Computed values

[r2SCAN+D3(BJ)] trigonal Pt₃SSe₂Te₃ [P3m1, no. 156], +2% uniaxial deformation along [1-100]: theoretical electronic band gap = 0.00 eV
[r²SCAN] orthorhombic ordered AlP₀.₂₅As₀.₂₅Sb₀.₅ [Amm2, no. 38]: lowest Γ-point phonon frequency excluding acoustic modes (imaginary reported as negative) = 57.94 cm-1, mean phonon thermal conductivity κ_ph at a temperature of 300 K = 38.87 W/mK, isotopically pure lattice thermal conductivity κ_pure at 300 K, averaged over x, y and z = 39.87 W/mK